Computed values

| Crystal | Symmetry | System | Theory | Remark | Result |
|---|---|---|---|---|---|
| InPt₂Si₂ | C2/m | - | r²SCAN | - | Pt-site Vzz 13.9 ×10²¹ V/m²; quadrupole asymmetry parameter for platinum 0.76 |
| Cs₂NpTe₃ | Cmcm | - | r²SCAN+rVV10 | - | formation energy relative to the convex hull 129 meV/atom |
| Fr2N2Br | C2/m | - | HSE06 | - | calculated min. direct gap 1.38 eV |
| Ga₇IrLa₂ | P4̄m2 | - | r²SCAN | - | absolute value of the nuclear quadrupole coupling constant of iridium 298 MHz; highest nuclear quadrupole resonance frequency of iridium 149 MHz |
| FeNi₄Pt₃ | C2/m | - | r²SCAN + spin-orbit coupling | - | MAE per unit volume 1.81 MJ/m³; magnetocrystalline anisotropy (MCA) 0.23 meV per magnetic atom; μ₀H_a 5.6 T; magnetic hardness parameter κ 1.84; theoretical limit of the magnetic energy product (BH)_max 133 kJ/m³ |
| BiCl₆Na₂ | C2/m | - | r²SCAN+rVV10 | - | mean atomic volume 26.6 Å^3/atom |
| MgIrAs | Pnma | 193Ir Mössbauer spectrum | r²SCAN | - | Ir quadrupole splitting 2.46 mm/s; Ir-site Vzz 14.5 ×10²¹ V/m²; quadrupole asymmetry parameter for iridium 0.78 |
| AuSb2Se | Pmmm | - | r²SCAN | - | Au-site Vzz 11.1 ×10²¹ V/m²; quadrupole asymmetry parameter for gold 0.23; absolute value of the nuclear quadrupole coupling constant of gold 147 MHz; highest nuclear quadrupole resonance frequency of gold 74.1 MHz |
| Mo2Pd3Pt2 | C2/m | - | r²SCAN | - | quadrupole asymmetry parameter for molybdenum 0.04; Pt-site Vzz 4.62 ×10²¹ V/m²; quadrupole asymmetry parameter for platinum 0.21 |
| Ba₂Ni₂Zn | C2/m | - | r²SCAN+rVV10 | - | calculated electronic band gap 0.00 eV |
| Sr2Ir3PtSi4 | P-4m2 | - | r²SCAN | - | Pt-site Vzz 4.65 ×10²¹ V/m²; quadrupole asymmetry parameter for platinum 0.00 |
| LiAsO₃ (lithium metaarsenate) | C2/c | at T = 300 K | r²SCAN | - | specific-heat-weighted anharmonic phonon linewidth in percent of frequency 5.7 |
| AlIr₂Li₂Mg₃ | P4̄m2 | Ir-193 Mossbauer data | r²SCAN | - | Ir quadrupole splitting 0.60 mm/s; Ir-site Vzz 3.49 ×10²¹ V/m²; quadrupole asymmetry parameter for iridium 0.85 |
| Cu₂F₃ | P1̄ | - | r²SCAN+U | - | magnetization M 0.20 μB/atom |
| In₅MnY | P4/mmm | - | r²SCAN + spin-orbit coupling | - | μ_orb of Mn (spins ∥ c) -0.003 Bohr magnetons; m_orb(Y) for M ∥ a -0.011 Bohr magnetons; m_orb(Mn) for M ∥ a 0.011 Bohr magnetons |
| Bi₂F₂O₉Rb₂Se₃ | Cm | point defect Oᵢ, in the growth limit that most favours this defect | r²SCAN with HSE06 band edges | further charges may be stable | defect formation enthalpy with the Fermi energy at midgap 0.85 eV |